Simulation summary

At the r2SCAN+rVV10 level, Mn3Te4 in No. 166 shows a theoretical band gap of 0.00 eV.

According to DD-r2SCANH, ordered Sn0.25Ge0.75O in No. 1 (+2.25% biaxial strain in the (001) plane) has a theoretical band gap of 2.80 eV.

At the vdW-DF2 level, Ge3Si2C3 in Fmm2 shows a theoretical band gap of 0.64 eV.

According to TASK, BaLuO6Br in No. 149 has a theoretical band gap of 2.20 eV.

According to TPSS, CsCl2 in No. 139 has a theoretical band gap of 2.59 eV.

At the evGW@r2SCAN level, Hg2Mg4SeTe5 in No. 156 shows a theoretical band gap of 0.87 eV.

According to HISS, Ca2Al2Se5 in P-3m1 (+1% biaxial strain in the (0001) plane) has a theoretical band gap of 2.10 eV.

At the rVV10 level, Bi2Te3-type indium(III) telluride (-2.4% uniaxial strain along [0001]) shows a theoretical band gap of 0.00 eV. In experiments on unstrained In2Te3 (sphalerite, F-43m), the band gap is 1.04 eV.